First-principles data

| Compound | Symmetry | Case | Theory | Remark | Result |
|---|---|---|---|---|---|
| gaseous TiH3 | - | - | PBE0-D3(BJ) | - | central-atom-to-ligand Ti-H distance 1.730 Å; IAO atomic charge at the Ti centre 1.12 e; Bader charge of the central Ti atom 1.64 e |
| gas-phase ion-pair formation e⁻ + HfMeF → HfF⁺ + CH3⁻ + e⁻ | - | - | ωB97M-V//ωB97X-D3(BJ) | not checked against measurements; the spin-orbit correction may lower a closed shell slightly too much; spin-contaminated | thermochemical reaction threshold ΔE(0 K) 10.01 eV |
| the fifth transition state in the aqueous cleavage of the Si-N bond of Si(NH2)3-N(SiH3)2 (a cluster model of silicon nitride) by HF with H3O⁺ | - | 3 further explicit waters, etchant at 1 mol/L, its parts already together, associative path; at this point: 2 H transfers | B3LYP-D4/C-PCM | - | Si-N bond distance (bond to the leaving group) 1.981 Å; imaginary frequency (absolute value) 899 cm^-1 |
| near-interface V_O, SiO2 on the polar faces of GaN | - | 2.7 Å into the amorphous SiO2 from interface 2, the N face, (000-1), of GaN against SiO2, at a site bonded to 2 Si, Fermi level at the VBM of GaN, against O2 molecules | r2SCAN | one site in one model; not converged with the cell's size; not checked against measurements | E_form(q = +2) 0.58 eV |
| a-InGaZnO4 | - | O atom (bonded to 2 In, 1 Ga and 1 Zn; to 2 In and 2 Ga without the defect; 2.80 Å from the defect) at an O vacancy holding one H (charge -1; as H on metal; the missing O was bonded to 1 In and 2 Ga; nearest metals Ga at 1.5 Å, Zn at 1.6 Å, Zn at 2.3 Å, Ga at 2.5 Å and Ga at 3.0 Å) | LAK on r2SCAN geometries | such values missed their lab check; a learned potential made the glass; metals trap two of the electrons, and in HSE06 such forms are almost never as stable as charge +1 | ¹⁷O C_Q 3.63 MHz |
| freestanding (011)-oriented HfO2 thin film 12 cation layers thick, cut from the ferroelectric orthorhombic Pca2_1 phase | - | polar axis c, 1×2 cell, with 1 × (O²⁻ added on the positive face and O²⁻ taken off on the negative face) per 74 Å² cell | r2SCAN+rVV10 | not checked against measurements | avg. O bond length (O CN = 2, positive polar face) 2.01 Å; ⟨q_Bader⟩ of O_2c at the positive polar surface -1.29 e; avg. O bond length (O CN = 3, positive polar face) 2.13 Å; ⟨q_Bader⟩ of O_3c at the positive polar surface -1.31 e |
| two-atom system of uncharged Si and Ir in free space | - | lowest electronic state found, head-on collision, by centre-of-mass energy | scalar-relativistic LDA | not checked against measurements | classical turning point at 1000 eV 0.569 Å; classical turning point at 3000 eV 0.3993 Å |
| amorphous In-Ga oxide (In:Ga = 1:1) | - | O atom (neighbours Ga at 1.84 Å (which has 4 O), Ga at 1.86 Å (4 O), In at 2.17 Å (5 O)), defect-free, quenched sample 3, 1 eV broadening, energy scale calibrated to ZnO's measured peak | r2SCAN with half a core hole | such values missed their lab check; a learned potential made the glass | leading-edge position of the O K-edge XAS at σ_abs = 0.25 Mb 532.42 eV; intensity-weighted mean energy of the O K-edge absorption (528–548 eV) 538.97 eV; O K-edge XANES peak energy (peak 1 of 2) 534.8 eV; energy position of oxygen K-edge XANES peak 2 of 2 538.1 eV |
| rutile TiO2 | P42/mnm | Cu on Ti's site, charge 0, spin 3/2, about C1 symmetry, nucleus: O with 2 Ti at 1.87 to 1.98 Å and 1 Cu at 1.97 Å, 1.97 Å from the atom with the most spin, mean of 2 alike | HSE06 | a lower, rearranged state exists | local p-channel spin population (PAW-sphere projection) 0.110 electrons |
| orthorhombic nickel monosilicide | Pnma | paired Ni and Si vacancies | PBEsol | the same calculation in r2SCAN missed its lab check on diffusion in compounds | effective formation energy at 300 °C and exact stoichiometry 2.58 eV |
| a free-standing (110) film of 6 cation layers cut from tetragonal (P42/nmc) Hf0.5Zr0.5O2 | - | indexed on a 3.6 × 3.6 × 5.2 Å cell, Hf and Zr in alternate planes, with 4 H2O taken up on each face per 26 Å² cell | HSE06 on r2SCAN+rVV10 geometries | not checked against measurements; some molecules are loosely bound and turn easily; sensitive to the arrangement of H | absolute difference in E_vac between the top and bottom surfaces 0.01 eV; change in ionization potential relative to the bare film (from the bulk VBM, averaged over both surfaces) -1.46 eV |
| bare Ru(0001) | - | tetrakis(dimethylamido)hafnium adsorbed on a full inhibitor layer of (dimethylamino)trimethylsilane (bound by SiMe3(NMe2) → SiC5H14N* + ½ H2; 1.9 per nm²), 1.57 nm² cell | r2SCAN+rVV10 | not checked against measurements | molecular ΔE_ads (negative for binding) -0.71 eV |
| cubic nickel monoaluminide | Pm-3m | [011]-oriented step edge on the aluminum-terminated (100) face, unreconstructed, one layer high, from the vicinal (6 -1 1) surface with terraces 12.2 Å wide, third lowest-energy edge termination in PBEsol at midway chemical potentials, whose least coordinated atom is Al with 4 neighbours, with 1 more Al atom per period than the crystal and its terraces would have | r2SCAN+rVV10 on rescaled PBEsol geometries | run without spin, though a magnetic state lies lower; rough, as it depends on the slab's thickness; such dipoles came out smaller than the few measured ones | step dipole per period along the edge (positive values lower the work function) -0.228 D |
| two-atom system of uncharged In and W in free space | - | lowest electronic state found, spin-unrestricted | scalar-relativistic r2SCAN | - | Nα − Nβ at R = 1.8 Å 3; Nα − Nβ at R = 2 Å 5; Nα − Nβ at R = 2.4 Å 5; Nα − Nβ at R = 2.6 Å 5 |
| alpha-calcium fluoride | - | Si at the F position (SiF) | HSE06 | - | most positive stable charge state 5 e; lowest charge state that is stable -3 e |
| amorphous indium gallium zinc oxide with an atomic ratio of In:Ga:Zn = 2:3:1 | - | In atom (bonded to 6 O; 3.26 Å from the defect) at interstitial H (charge -1; as a hydroxyl; nearest metals Ga at 2.5 Å, In at 2.5 Å, Ga at 2.6 Å, Ga at 3.0 Å and Ga at 3.0 Å) | r2SCAN | not checked against measurements; a learned potential made the glass; it may ionize in a larger cell; metals trap two of the electrons, and in HSE06 such forms are almost never as stable as charge +1; without the cell's charged background, about 0.2 eV higher per unit of positive charge; with the core hole its sign may differ | initial-state chemical shift of the In 1s binding energy from its mean in the defect-free film -0.48 eV; ΔEB(In 1s, initial state) with respect to the same site in the defect-free cell 0.02 eV |
| gas-phase dissociation AsCl2(NEt2)⁺ → AsCl(NEt2) + Cl⁺ | - | - | ωB97M-V//ωB97X-D3(BJ) | not checked against measurements; the ion is at best metastable | reaction energy for dissociation at 0 K 8.08 eV |
| c-indium oxide | - | In-vacancy-assisted migration of In-site Si, path: the lowest for long-range travel, charge -2 | HSE06 | not checked against measurements | migration energy barrier 2.24 eV |
| a free-standing (100) film of 6 cation layers cut from polar orthorhombic (Pca21) ZrO2 | - | polar axis c, 1×2 cell, bare, doped with 2 Gd for Zr and 1 O vacancy per 51 Å² cell, dopants in the second cation layer | one-shot HSE06 on r2SCAN+rVV10 orbitals and geometries | the same calculation in r2SCAN+rVV10 missed its lab check; the doped film is only metastable; the doped film is only metastable with the dopants in the middle | seg. energy w.r.t. mid-slab (favorable if negative) -0.114 eV per Gd |
| CH2NHC adsorbate on Ir(111) | - | - | optB88-vdW//rev-vdW-DF2 | the same calculation in rev-vdW-DF2 missed its lab check | formation energy E_f with respect to gaseous CH4, NH3 and H2 2.14 eV |
| silicon–nitrogen bond rupture by H2O in a cluster model of polysilazane or hydrogen-rich nitride, SiH(NH2)2-NHSiH3, with assistance from H3PO4(aq) | - | 3 further explicit waters, etchant at 1 mol/L, associative path | LC-ωPBE-D3(BJ)/SMD//B3LYP-D4 | this method missed its lab check; the change with temperature is unreliable; probably overstates the barrier, as another protonated group would leave first; ωB97M-V's Si-N barriers are far below those from measured etch rates | common logarithm of the transition-state theory (TST) rate per bond per second in 1 molar etchant at 80 °C 2.2; common logarithm of the transition-state theory (TST) rate per bond per second in 1 molar etchant at 160 °C 4.1 |
| CH2C(CH2)O(ads) → CH2C(CH)O(ads) + H(ads) on the Cu(111) surface | - | - | harmonic transition-state theory on optB88-vdW//rev-vdW-DF2 | the same calculation in rev-vdW-DF2 missed its lab check on barriers | log10(kf/s⁻¹) at 200 °C -4.1; log10(kf/s⁻¹) at 300 °C -1.2; log10(kf/s⁻¹) at 400 °C 0.9; log10 kb (s⁻¹ per site, unit coverages) at 300 °C 7.8 |
| La at Hf's lattice site in an m-HfO2(001) stack between TiN(111) electrodes | - | 2.7 Å from the electrode's outer plane at interface 1, at a site bonded to 6 O, 6.3×10¹³ per cm² | PBEsol | one site in one model | number of electrons the electrode gains from the defect, from Bader analysis 0.34; qB(La), the net Bader charge 1.81 e |
| 4H-silicon carbide | - | complex formed by interstitial F and B at the C position (F_i–B_C), in its lowest form at each charge | r2SCAN | not checked against measurements | V_rel (q = +2, EF = VBM) 13.6 Å3; defect relaxation volume in charge state +2 at EF = E_CBM 14.3 Å3; biaxial strain coefficient of the formation energy ((001) plane, tensile strain positive) in charge state +2, Fermi energy at the valence-band maximum -506 meV/%; rate of change of the formation energy with uniaxial-stress tensile strain along [100], q = +2, Fermi energy at the valence band edge, lowest value over orientations -222 meV/%; strain coefficient of the formation energy (tension positive) for uniaxial loading along [100] with free lateral relaxation, most positive over orientations, charge +2, Fermi level at EV -163 meV/% |